Within WC, RbCu4S3 (space group P4/mmm) is found to have a density of states within about 0.2 eV of the Fermi level of 0.480 states/eV per atom.
Within DFT (PBE), orthorhombic Ni2AlAs (space group Pmn2_1, No. 31) (+1.6% (001) biaxial strain) is found to have a lattice constant a of 3.567 Å, a lattice constant b of 5.480 Å, a lattice constant c of 5.622 Å, a density of 6.628 g/cm³, a mean distance to the nearest neighbour of 2.383 Å and a shortest distance from Al to its first shell of neighbours of 2.409 Å.
O3-NaCoO2 (space group R-3m, No. 166) was studied in PET-OMat-S (machine-learned potential), where its volume equals 10 Å³ per atom.
tetragonal InGaAl2P4 (space group P-42m, No. 111) (-2.4% strain applied along the [001] axis) was studied in PET-OMAD-S (machine-learned potential), where its energy relative to the unstrained cell equals 2.449 meV/atom and its uniaxial stress, positive in tension equals -1.521 GPa.